r2SCAN on r2SCAN+rVV10 geometries gives a surface O atom (bonded to 3 Hf, and to Si of the adsorbate; 1.2 Å below the adsorbate-free surface's top heavy atom) beside reacted SiH3Cl (split into SiH3 (on Hf and O) and Cl (on Hf)) on hydroxylated monoclinic HfO2(-111), with 2.3 terminal OH and 2.3 bridging OH per nm² (coverage 0.76 per nm²) (remark: other products may be lower) a Bader charge of O (ground state) of -1.48 e and a Bader charge of O (with the core hole, counting its charge) of -0.90 e.
PBE0-D3(BJ)//ωB97X-D3(BJ) predicts that the production of SH⁻ plus Ta(SH)3 by dissociative attachment of a free electron to vapor-phase Ta(SH)4 (remark: not checked against measurements; a ground state's spin is unsure) has a thermochemical threshold energy at 0 K of 1.66 eV.